Computed values

Crystal & System & Method & Remark & Energy barrier measured from the adsorbed state [eV] & TS energy vs. separated reactants [eV] & Reverse activation barrier E$_{a}$(rev) [eV] & E$_{a}$,overall (largest energy increase from any state to a later one) [eV] \\
\hline
clean Si(001)-2×1, with one As atom just under the site & reaction Si2H6(g) → Si2H5* + H* (dissociative adsorption) at the two atoms of one dimer (bare Si and bare Si), 2.36 nm² cell & RPBE//r2SCAN+rVV10 & r2SCAN+rVV10 missed its lab check on barriers; a lower path may exist; its electronic state is in doubt & 0.36 & 0.55 & 1.99 & 0.55 \\